{"compound": "CsHg2", "space_group": "Imma", "method": "TASK", "DOS within ~0.2 eV of EF [states/eV per atom]": 0.642}
{"compound": "Cu3Au2Sn", "space_group": "C2/m", "system": "-3% (010) biaxial strain, out-of-plane dimension fixed", "method": "DFT (r2SCAN)", "remark": "without LO-TO splitting", "highest phonon wavenumber at q = 0 (without LO–TO splitting) [cm-1]": 214}
{"compound": "RhPt2Al2", "space_group": "P-3m1", "method": "DFT (r2SCAN)", "ρ [g/cm³]": 12.09, "mean nearest-neighbour (NN) spacing [Å]": 2.513, "cell parameter a [Å]": 4.106, "cell parameter along the c axis [Å]": 5.149, "mean distance d_avg of the 8 nearest atoms from the Al site [Å]": 2.535}
{"compound": "LiCuC2", "space_group": "P4/mmm", "method": "hybrid DFT (HSE06)", "lowest q = 0 optical phonon frequency ν_opt (minus sign if imaginary) [cm-1]": 180.8}
{"compound": "Hf2BiN", "space_group": "P63/mmc", "method": "DFT (r2SCAN)", "average volume per atom [Å^3/atom]": 17.6}
{"compound": "Li2Pb2Se3", "space_group": "C2/m", "method": "PET-OMat-S (machine-learned potential)", "average volume per atom [Å^3/atom]": 26.9}
{"compound": "MgLa2TlN", "space_group": "P4/mmm", "method": "hybrid DFT (HSE06)", "calculated band gap [eV]": 0.00}
{"compound": "C15 TiCo2", "space_group": "Fd-3m", "system": "strained +1.8% in shear between [001] and [110]", "method": "DFT (r2SCAN)", "calculated band gap [eV]": 0.00}